DFT results

K4H3I [Pm-3m] / PET-OMAD-S (machine-learned potential) (remark: doubtful: the cell and its end members may not have kept one structure) / ΔH_mix relative to KI (Fm-3m) and KH (Fm-3m): 119.5 meV/atom
K4HI3 [Pm-3m] / DFT (LDA) (remark: doubtful: the cell and its end members may not have kept one structure) / ΔH_mix relative to KI (Fm-3m) and KH (Fm-3m): 79.19 meV/atom